When Ba3SrPBr5 in #44 is calculated with PBEsol, the formation energy is -2.06 eV/atom.
When Hf2Pt4Se8Te3S in P1 is calculated with r2SCAN+D3(BJ) (remark: doubtful: it includes the strain energy of another functional's geometry), the formation energy is -0.70 eV/atom.